DFT results

Cd3Sn3S2Se4 (P-3m1, trigonal), at the lattice parameters of Pb3Sn3S2Se4 / r²SCAN / average nearest-neighbour interatomic distance 2.999 Å / average of the 6 shortest interatomic distances from the Cd site 2.936 Å
Sn2O3 (R-3, rhombohedral) / rVV10 (remark: without LO-TO splitting) / ω_max(Γ) 587 cm-1
Cd3ZnSe3Te (Cm), -1.5% uniaxial strain along [100] / MACE-MPA-0 (machine-learned potential) / average volume per atom 29.9 A^3/atom
BaCu2Sn2 (C2/m) / HSEsol+SOC / calculated Eg 0.00 eV